* CH₃CCH* on Al-terminated RuAl(100): optB88-vdW//rev-vdW-DF2 (remark: the same calculation in rev-vdW-DF2 missed its lab check on binding energies; the program warned about an electronic state) harmonic free energy of adsorption at 10 Pa (200 °C) -0.50 eV, harmonic free energy of adsorption at 10 Pa (300 °C) -0.24 eV, harmonic free energy of adsorption at 10 Pa (400 °C) 0.01 eV
* bixbyite indium oxide (Ia3̄, #206), point defect Sc(In), ground-state configuration in each charge state: HSEsol (remark: not checked against measurements) lowest principal value of the elastic dipole (positive if it expands the crystal) (charge 0) -3.1 eV, middle principal value of the elastic dipole (positive if it expands the crystal) (charge 0) -2.9 eV, highest principal value of the elastic dipole (positive if it expands the crystal) (charge 0) -2.8 eV